formula  symmetry  system  method  remark  Bader partial charge q on one aluminum atom lying 2.2 Å from the defect center [e]  Bader charge of one Al atom 2.3 Å from the defect center (lower value of the 2 types at that distance) [e]  net Bader charge of one aluminum atom located 2.3 Å from the center of the defect, for the higher-valued of 2 kinds of site there [e]  average net Bader charge of 3 nitrogen atoms at a distance of 2.7 Å from the defect centre [e]  Bader partial charge q on one nitrogen atom lying 2.9 Å from the defect center [e]  Bader partial charge q on one aluminum atom lying 2.9 Å from the defect center [e]
wurtzite AlN  P63mc  Ca on Al's site next to a vacancy of N, charge -2  r²SCAN  the vacancy's electrons may be shared out unevenly  2.05  1.19  1.26  -2.32  -2.42  2.38